Simulation summary

Al$_3$GeNbO$_{14}$SiSr$_3$ (space group #143) | DD-PBE0 | calculated band gap 6.81 eV
La$_5$PtZn$_4$ (space group #123) | HSE | calculated band gap 0.00 eV
CuTiW (space group #129) | r2SCAN+D3(BJ) | calculated band gap 0.00 eV
Pd8AuSn2 (space group Immm), (010) surface, 10.8 Å film | HSE | calculated band gap 0.00 eV
Ca$_3$GaIn (space group #63) | HSEsol | calculated band gap 0.00 eV
Hf$_2$MoPb (space group #123) | r²SCAN | calculated band gap 0.00 eV
LiCu2AgZrSe4 (space group P-42m) | SCAN0 | calculated band gap 3.33 eV
PbSSeSn (space group #11) | TM | calculated band gap 0.58 eV
GaPtZr$_4$(1 0 1) surface (space group #124), film thickness 4.2 Å | GGA-PBEsol | calculated band gap 0.00 eV
Al$_3$Au$_2$CuHf$_3$(10-10) surface (space group #189), film thickness 17.5 Å | HISS | calculated band gap 0.00 eV
AlO$_3$Si(10-10) surface (space group #162), film thickness 4.1 Å | HSE | calculated band gap 4.39 eV
CdS$_2$Te$_3$Zn$_4$(11-20) surface (space group #160), film thickness 8.3 Å | PBEsol+D3(BJ) | calculated band gap 1.87 eV